Simulation summary

indium gallium oxide (amorphous, 1 In per 5 Ga), Ga atom (bonded to 5 O at 1.90 to 2.02 Å), defect-free, quenched sample 5 by HSE06 on r2SCAN geometries (remark: such values missed their lab check; a learned potential made the glass) → ⁷¹Ga quadrupolar coupling constant C_Q 14.8 MHz
tetragonal (P42/nmc) ZrO2 with Ba on 3.12% of the cation sites and W on 3.12% of the cation sites, stress-free, one quasi-random Zr30BaWO64 cell by LDA (remark: not checked against measurements) → mean electronic dielectric constant 5.59
Si-N bond breaking by H2O (aqueous, Si3N4 cluster model Si(NH2)3-NH2), 6 further explicit waters, in pure water, an alternative to the lowest path found, associative path by LC-ωPBE-D3(BJ)/SMD//B3LYP-D4 (remark: this method missed its lab check; ωB97M-V's Si-N barriers are far below those from measured etch rates) → activation free energy at 25 °C (largest rise from the reactants or any earlier minimum) 69.5 kJ mol⁻¹
NH* dissociation to H* and N* on the Ir(100) surface by rev-vdW-DF2 (remark: not checked against measurements) → reaction energy E_rxn, non-interacting separate adsorbates 0.27 eV
ordered GeSe0.25S0.75 (P-1, triclinic), Mg_i, an ordered alloy, in the growth that favours it most, with chemical potentials relative to the elements of -2.93 eV for Mg by r2SCAN+rVV10 with HSE06 band edges (remark: a lower state may be missing; not checked against measurements) → defect formation energy at the valence band maximum (q = +2) 1.43 eV, defect formation energy at the valence band maximum (q = +1) 2.49 eV
O interstitial near the amorphous Al2O3/amorphous In3GaZn2O8 interface, 2.4 Å into the amorphous In3GaZn2O8 from interface 1, bonded to 2 Ga + 1 O at charge +2, bonded to 2 Ga + 1 Zn at charge -2, Fermi level at the VBM of amorphous In3GaZn2O8, against O2 molecules by HSE06 (remark: one site in one model; its depth differs with its charge; not checked against measurements) → formation energy of the -1 charge state 3.51 eV
surface reaction HCOOH_ads → CHOH_ads + O_ads on Mo(110) with 3.6 × 10¹⁴ cm⁻² of preadsorbed PF3, 1.12 nm² cell by harmonic transition-state theory on RPBE//rev-vdW-DF2 → log10(k1/s⁻¹), forward step, T = 200 °C 10.4, log10(k1/s⁻¹), forward step, T = 300 °C 10.9, log10(k1/s⁻¹), forward step, T = 400 °C 11.3, common logarithm of the rate constant of the back reaction in s⁻¹ per site, at 300 °C and unit coverages -2.8
solid Hf(C6H10NO2)2(OtBu)2 (C6H10NO2 has SMILES CC([O-])=CC(=O)N(C)C), molecular crystal, space group C2/c, 2 formula units per primitive cell, hypothetical packing copied from the Ti analogue by rev-vdW-DF2 (remark: this method missed its lab check on differences between like compounds) → ΔZPVE (solid → vapor) -5.9 kJ mol⁻¹
tetragonal rutile tin dioxide, P_O, net spin 0 μB at charge +7 and 1 μB at charge +6, in a metastable form at charge +6 by HSE06 (remark: it has rearranged away from the named sites; one charge is never the lowest (negative U); an unsure charge correction; such barriers missed their lab check, and real ones can be far lower) → classical h⁺ capture barrier (CCD curve crossing, q_initial = +6) 0.05 eV
Al diffusion along the coincidence interface of Rh(111) with Ti-terminated TiN(111), matched at 16:13 surface cells, rotated by 13.9°, TiN strained by -0.4% and -0.4% by PBEsol (remark: the same calculation in r2SCAN missed its lab check; an idealized interface; metastable, as the host can rebuild around the defect) → migration energy of the Al–vacancy pair on Rh sites along [-101] 1.90 eV, migration energy of the Al–vacancy pair on Rh sites along [1-21] 1.90 eV
4H-silicon carbide, Ga_Si–O_C, 4H polytype, charge 0, C1 symmetry by HSE06 at r2SCAN's lattice → interatomic distance d_O–Si from the defect O, averaged over 2 adjacent Si atoms 1.768 angstrom
gallium zinc oxide (amorphous, 1 Ga per 5 Zn), O atom (bonded to 1 Ga and 2 Zn; 2.80 Å from the defect) at an O vacancy holding two H (charge 0; as two H on metals; the missing O was bonded to 1 Ga and 3 Zn; nearest metals Ga at 1.8 Å, Zn at 2.0 Å, Zn at 2.7 Å, Zn at 2.8 Å and Zn at 3.1 Å) by r2SCAN (remark: such values missed their lab check; a learned potential made the glass) → ¹⁷O quadrupole coupling constant (C_Q) 4.47 MHz, EFG asymmetry parameter η 0.80
clean Pt(111), W atom (in Cl4W; bonded to 4 Cl, and to 3 Pt of the surface) of the adsorbed product of the step WCl5 → WCl4* + Cl*, coverage 0.94 per nm² by r2SCAN ΔSCF on r2SCAN+rVV10 geometries (remark: its lab check passed, but had no case like this; the program warned about the relaxation's electronic state; its calibration, in a metal, may not carry over; the product may have lower forms; less sure for a transition metal in a compound) → W 4f7/2 BE (vs. EF, one-point calibration to experiment) 33.05 eV
α-quartz silica (P3221, trigonal), S_O–Sn_Si, in its lowest form at each charge by DD-r2SCAN (remark: the supercell may bias an open shell's anisotropy; not checked against measurements) → formation energy shift per percent of tensile biaxial (001) strain, q = +1, at EF = EV -98 meV/%, strain derivative of the defect formation energy for uniaxial stress along [100] (tensile strain positive), charge state +1, EF at the VBM, minimum over defect orientations -89 meV/%, maximum strain derivative of the defect formation energy over orientations, uniaxial tension along [100], charge state +1, Fermi level at the VBM 25 meV/%
monoclinic hafnium oxide, Si_Hf–V_Hf, charge -3, C1 symmetry, local vibrational mode: the 2nd highest of 3, mainly a stretch of O-Si by PBEsol at r2SCAN's lattice (remark: its lab check passed, but had no case like this) → harmonic frequency 998 1/cm
a-InGaZnO (In:Ga:Zn = 2:3:1), Zn atom (neighbours O at 2.02, 2.06, 2.08 and 2.18 Å; H at 1.69 Å; nearest metal In at 3.21 Å; 1.69 Å from the defect) at an O vacancy holding one H (charge -1; as H on metal; the missing O was bonded to 1 In, 1 Ga and 1 Zn; nearest metals In at 1.8 Å, Zn at 2.1 Å, Ga at 2.3 Å, In at 3.2 Å and In at 3.3 Å) by HSE06 ΔSCF on r2SCAN geometries (remark: not checked against measurements; a learned potential made the glass; it may ionize in a larger cell; metals trap two of the electrons, and in HSE06 such forms are almost never as stable as charge +1; includes a lasting rearrangement of the glass; without the cell's charged background, about 0.2 eV higher per unit of positive charge) → ΔBE(Zn 2p) relative to the Zn mean in the defect-free film -0.53 eV
polar orthorhombic (Pca21) ZrO2 with Nd on 6.25% of the cation sites and compensating vacancies on 1.56% of the O sites, (001) film at -2% biaxial strain, one quasi-random Zr30Nd2O63 cell by r2SCAN+rVV10 → effective coordination number of Nd 6.5, average bond length of Nd 2.339 angstrom, effective coordination number of Zr 6.7, average bond length of Zr 2.129 angstrom, effective coordination number of O 3.3, average bond length of O 2.133 angstrom
zinc-blende gallium arsenide, O_As, net spin 1 μB at charge 0 and 0 μB at charge -1 by DD-r2SCAN (remark: one charge is never the lowest (negative U)) → generalized coordinate change ΔQ, charge states 0/-1 10.78 amu^½ Å, maximum atomic displacement between charge states 0 and -1 1.04 angstrom
otherwise Cl-covered Ge(001) with a (2×1) reconstruction, reaction GeCl4(g) → GeCl3* + Cl* (dissociative adsorption) at the two atoms of one dimer (bare Ge and bare Ge), 2.56 nm² cell by r2SCAN+rVV10 → d(Ge–Ge) at the TS (bond formed) 3.21 angstrom, TS distance between the Cl and Ge atoms that become bonded 2.36 angstrom, TS bond length of the Ge–Cl bond that is cleaved 2.38 angstrom, lower bound on ν_imag at the transition state 93 1/cm
bixbyite yttrium oxide, Ca_Y–Ca_Y, charge -1, spin 1/2, on the Y site with 6 O at a mean 2.28 Å and the Y site with 6 O at a mean 2.28 Å, about C1 symmetry, nucleus: O with 2 Y at 2.29 to 2.32 Å and 2 Ca at 2.49 to 2.63 Å, with the most spin by HSE06 (remark: this charge is never the stable one) → smallest-magnitude principal value of the ¹⁷O hyperfine tensor 83.2 MHz, ¹⁷O principal hyperfine coupling constant (middle by magnitude) 84.6 MHz, ¹⁷O HFC principal value Aii (greatest in magnitude) -281 MHz, core-polarisation term of the isotropic ¹⁷O HFCC 104 MHz
aqueous [La(C2H3O2)(OH)(H2O)7]⁺ ion, capped square antiprismatic, singlet, ligand bound by 1 carboxyl O; ligand, in any protonation state: acetate by B3LYP-D4/C-PCM with no outer waters → bond distance between the lanthanum centre and the carboxyl O donor atom 2.572 angstrom, La–OH distance 2.508 angstrom, r_min(La–O_water) 2.657 angstrom, maximum La–O(water) bond length 2.830 angstrom
aluminum antimonide (AlSb) (F-43m, cubic), lattice Al atom given an initial recoil energy, bonded to 4 Sb, 144-atom cell at 0 K, kicked along [0.34 0.92 -1], 49° from pointing at a bonded neighbour, on a line that passes 1.1 Å from the Al atom 4.2 Å ahead, one trajectory after a recoil of 7.57 eV by PBEsol on r2SCAN geometries (remark: not checked against measurements) → trajectory's peak potential energy above that of the defect-free crystal 5.53 eV
gas-phase reaction SiH2Cl2 + CH3CH2OH → SiHCl2OCH2CH3 + H2 by transition-state theory with Eckart tunneling on r2SCAN-D4//ωB97X-D3(BJ) (remark: the same calculation in ωB97M-V missed its lab check on rates) → base-10 logarithm of the limiting high-pressure rate constant k∞ in cm³ molecule⁻¹ s⁻¹ at 100 °C -27.4, base-10 logarithm of the limiting high-pressure rate constant k∞ in cm³ molecule⁻¹ s⁻¹ at 200 °C -24.9, base-10 logarithm of the limiting high-pressure rate constant k∞ in cm³ molecule⁻¹ s⁻¹ at 300 °C -23.2, base-10 logarithm of the limiting high-pressure rate constant k∞ in cm³ molecule⁻¹ s⁻¹ at 400 °C -21.9
an O vacancy near the interface of monoclinic ZrO2(001) on amorphous SiO2, 0.6 Å into the amorphous SiO2 from interface 2, at a site bonded to 1 Si + 1 Zr, Fermi level at the VBM of monoclinic ZrO2, against O2 molecules by HISS (remark: one site in one model; not checked against measurements) → formation energy of the +1 charge state 2.02 eV, formation energy of the 0 charge state 5.92 eV, formation energy of the -1 charge state 11.60 eV, formation energy of the -2 charge state 17.97 eV
clean Pd(111), Cl atom (bonded to Mo, and to Pd of the surface; one of 2 alike) of intact adsorbed MoO2Cl2, coverage 0.95 per nm² by r2SCAN+rVV10 (remark: at best metastable, as a reacted form is lower) → Cl-Mo bond distance 2.46 angstrom, adsorbate–surface Cl–Pd bond length 2.38 angstrom, vertical distance above the highest heavy atom of the adsorbate-free surface 2.3 angstrom
Si0.5Ge0.5(100)-(2×1), with one H on each dimer atom, Zn atom (in C2H5Zn; bonded to C, and to Si of the surface) of the adsorbed product of the step Si-H* + ZnEt2 → Si-ZnEt* + C2H6, coverage 0.82 per nm² by PBEsol ΔSCF on r2SCAN+rVV10 geometries (remark: not checked against measurements; one random arrangement of the alloy; the product may have lower forms) → ΔBE of Zn 2p3/2 vs. 2-fold C-coordinated Zn in gas-phase Zn(C2H5)2 -1.40 eV
polar orthorhombic (Pca21) HfO2 with Gd on 6.25% of the cation sites and compensating vacancies on 1.56% of the O sites, clamped to the polar phase's (001) plane at -3% biaxial strain, in its own lowest orientation, one quasi-random Hf30Gd2O63 cell by PBEsol (remark: not checked against measurements) → shortest axis of the pseudocubic unit cell 4.885 angstrom, intermediate axis length of the pseudocubic unit cell 5.090 angstrom, largest pseudocubic lattice parameter 5.307 angstrom
amorphous Ga-Zn oxide (Ga:Zn = 5:1), Ga atom (bonded to 5 O at 1.87 to 2.04 Å), defect-free, quenched sample 3 by HSE06 on r2SCAN geometries (remark: such values missed their lab check; a learned potential made the glass) → ⁷¹Ga quadrupolar coupling constant C_Q 6.4 MHz
a-InGaZnO4, initially bare, with O swapped for 2 F at 3.4 nm⁻², recoil ejection of ZnF from the surface, kick along the outward normal to the group ZnF as a whole with ligands that it shared with its neighbours, which has 2 Zn-O, 2 Zn-F and 1 F-Ga bonds to the surface and whose Zn lies 1.20 Å below the highest atom, 1.16 nm² cell at 0 K by r2SCAN (remark: a learned potential made the glass) → average Bader charge on the bonded F neighbours prior to recoil -0.76 e, average Bader charge on the bonded Ga neighbours prior to recoil 2.03 e, average Bader charge on the bonded O neighbours prior to recoil -1.27 e
gas-phase protolysis MoCp2Cl2 + HI → MoCpCl2I + CpH by ωB97X-D3(BJ) → interatomic distance R(H-C) of the newly created bond in the second product 1.11 angstrom, BO_Mayer(H–C) of the new bond in product 2 0.92
gas-phase reaction Ga(CH3)3 + CH3SH → Ga(CH3S)(CH3)2 + CH4 by ωB97M-V//ωB97X-D3(BJ) → Eckart transmission coefficient for the highest-energy transition state at 100 °C 3.1, Eckart transmission coefficient for the highest-energy transition state at 200 °C 2, Eckart transmission coefficient for the highest-energy transition state at 300 °C 1.6, Eckart transmission coefficient for the highest-energy transition state at 400 °C 1.4
reaction Ni(dmap)2* → Ni(dmap)* + dmap* on Al-terminated NiAl(100), dmap: 1-dimethylamino-2-propoxide by rev-vdW-DF2 (remark: this method missed its lab check) → ETS relative to the gas-phase reactant -5.59 eV